Simulation summary

With r²SCAN+rVV10, we obtain for SF4 adsorbed on Si(100)-(2×1), with one H on each dimer atom (coverage 0.85 per nm², intact) (remark: not checked against measurements; at best metastable, as a reacted form is lower in r2SCAN+rVV10) an adsorption energy E_ads (negative = exothermic) of -0.29 eV. Calculations on SiMe3(NHSiMe3) adsorbed on hydroxylated monoclinic HfO2(-111), with 2.3 terminal OH and 2.3 bridging OH per nm² (coverage 0.76 per nm², intact) with ωB97M-V//r²SCAN+rVV10 (remark: not checked against measurements) yield an adsorption energy E_ads (negative = exothermic) of -1.47 eV.